bare Mo(110), C atom (bonded to H and 2 C, and to Mo of the surface; C-C 1.48 to 1.50 Å, C-surface Mo 2.15 Å) of intact adsorbed Mo(C6H6)2, coverage 0.89 per nm² by RPBE ΔSCF on r2SCAN+rVV10 geometries (remark: not checked against measurements; partly dissociated, with a bond stretched by over 18%) → core-level C 1s binding-energy shift (relative to C bonded to H, 2 C and Mo in gaseous Mo(C6H6)2, after adding the adsorbate-free surface's work function) -1.85 eV
titanium diboride (space group #191), Mn in solid solution, chemical-potential range limited by precipitation of the pure elements or by vacancies forming spontaneously, without other compounds as competing phases by PBEsol on r2SCAN geometries (remark: the same calculation in r2SCAN missed its lab check; may not be converged with the cell's size; this route is in doubt) → equilibrium activation energy of diffusion by Ti vacancies, from its most stable site (Ti-rich) 10.94 eV, equilibrium activation energy of diffusion by Ti vacancies, from its most stable site (B-rich) 7.55 eV
bare InAs(110) surface with no adsorbates, band of the antisymmetric deformation of CH3 bonded to N (3 modes per cell) at the reacting site after the step SiMe3(NMe2) → SiMe3* + NMe2*, cell covering 1.6 square nanometres by GGA-PBEsol (remark: not checked against measurements; the product may have lower forms; rough, from few k-points) → infrared intensity (per cell, summed over both in-plane directions) 60 km/mol
gallium phosphide, Sn dopant on a P site (SnP), charge 0, spin 1/2, about C1 symmetry, nucleus: P with 4 Ga at 2.34 to 2.37 Å, 3.91 Å from the atom with the most spin by HSE06 hybrid DFT (remark: the isotropic part lacks core polarization) → isotropic ³¹P hyperfine coupling a 43.2 MHz, axial ³¹P hyperfine coupling b (A∥ = a + 2b) 22.5 MHz
amorphous In-Ga-Zn-O (In:Ga:Zn = 10:1:1), In atom (bonded to 4 O; to 5 O without the defect; 3.63 Å from the defect) at an O vacancy (charge +2; the missing O was bonded to 2 In and 1 Zn; nearest metals Zn at 1.7 Å, In at 2.5 Å, In at 2.6 Å, In at 3.4 Å and In at 3.5 Å) by HSE06 on r2SCAN geometries (remark: such values missed their lab check, which had only other elements; a learned potential made the glass) → quadrupole coupling C_Q of ¹¹⁵In -307 MHz
ordered AlSb$_{0.125}$As$_{0.875}$ (space group #216), B in an interstitial position (B$_{i}$), alloy with ordered site occupancies, growth conditions best suited to forming the defect, μ_B − μ_B(elemental) = -0.05 eV by r2SCAN with HSE06 band edges (remark: a lower state may be missing; not checked against measurements) → formation energy with Fermi level at valence band top (charge +1) 3.02 eV, formation energy with Fermi level at valence band top (charge 0) 4.30 eV, formation energy with Fermi level at valence band top (charge -1) 5.59 eV, formation energy with Fermi level at valence band top (charge -2) 8.13 eV, formation energy with Fermi level at valence band top (charge -3) 9.74 eV, formation energy with Fermi level in mid gap 3.85 eV
bare (10-10)-oriented GaN surface, ordered monolayer of the carboxylic acid C12H24O2 (R-COOH → RCOO* + H*, R = undecyl, H* on a surface anion) by r2SCAN+rVV10 on rev-vdW-DF2 geometries (remark: not checked against measurements; a small difference, which magnifies errors) → reaction energy per added molecule (on going from 2.43 to 3.04 per nm², negative if favourable) -4.4 eV, reaction energy per added molecule (on going from 3.04 to 4.06 per nm², negative if favourable) -3.2 eV
a-SiO$_{2}$ with 2.1 OSiMe3/nm² and 2.1 OH/nm², O atom (in C5H8O2; bonded to H and C; donating an H bond to O) of reacted acetylacetone (enol) (turned into C6H11O2 (with CH3 from the slab, on Si)), surface coverage 0.69 nm⁻² by r2SCAN+rVV10 (remark: one small patch, and a learned potential made the glass; the surface is metastable, as it has a lower form; other products may be lower) → bond length O-H 0.98 Å, bond length O-C 1.36 Å, hydrogen-bond length from H to its acceptor (donated to O) 1.82 Å, height above the adsorbate-free surface's top heavy atom 1.6 Å
reaction Ru(tmm)(CO)3* → Ru(CH2C(CH)CH2)(CO)3* + H* on Al/Ru-terminated RuAl(110), tmm: trimethylenemethane by harmonic transition-state theory on rev-vdW-DF2 (remark: this method missed its lab check on barriers) → log10 of the reaction probability per collision from the gas (300 °C) 0.0
wurtzite CdS (space group P63mc), interstitial Mn by r2SCAN+rVV10 → Bader charge of the Mn atom (defect charge +2) 1.23 e, Bader charge of the Mn atom (defect charge +1) 0.82 e
otherwise H-covered Ge(001)-2×1, reaction PCl3(g) → PCl2* + Cl* (dissociative adsorption) at the two atoms of one dimer (bare Ge and bare Ge), 2.56 nm² cell by r2SCAN+rVV10 (remark: not checked against measurements) → adsorption energy before reaction (negative if bound) -0.91 eV, reaction energy (from the separated reactants to the product) -2.36 eV
a Ge dangling bond (backed by three O) near the interface of GeO2 on Ge(001), 3.7 Å into the amorphous GeO2 from interface 2, total charge 0, reaction: Ge-Cl + H2O → Ge-OH + HCl by RPBE + transition-state theory with a kT/h prefactor (remark: one path at one site in one model; an end point may not be fully relaxed; not checked against measurements) → log10 of the zero-point-corrected forward rate per second (at 125 °C) 7.3, log10 of the zero-point-corrected forward rate per second (at 400 °C) 9.8, log10 of the zero-point-corrected reverse rate per second (at 125 °C) -1.9, log10 of the zero-point-corrected reverse rate per second (at 400 °C) 4.4
beta-gallium oxide, Cl-Ca pair (ClO–CaGa), ground-state configuration in each charge state by HSEsol (remark: not checked against measurements) → lowest principal value of the elastic dipole (positive if it expands the crystal) (charge 0) 22.2 eV, middle principal value of the elastic dipole (positive if it expands the crystal) (charge 0) 25.3 eV, highest principal value of the elastic dipole (positive if it expands the crystal) (charge 0) 28.5 eV
the aqueous oxidation of the Si-H bond of SiH(GeH3)(OH)-H (a cluster model of SiGe) by peracetic acid, 3 further explicit waters, etchant at 1 mol/L, multistep oxidation by r2SCAN-D4/SMD//B3LYP-D4 (remark: this method missed its lab check) → Gibbs energy barrier at 25 °C (largest rise from the reactants or any minimum reached first) 55.7 kJ/mol, log10 of the Eyring rate per bond in s⁻¹ (25 °C, 1 mol/L of etchant) 3.0
single Rh impurity atom in glassy SiOₓ with x = 1.75, averaged over the lowest-energy site in each cell by HSE06 on r2SCAN geometries (remark: not checked against measurements; the glass is a bond-switching model; inside a band) → transition level above valence band (+2/+1) -0.11 eV
NH3 adsorbed on Ir(111) precovered with 2.5 Me-amd per nm², 1.61 nm² cell, Me-amd: N,N'-dimethylacetamidinate by rev-vdW-DF2 (remark: this method missed its lab check on clean surfaces) → adsorption energy (negative if bound) -0.82 eV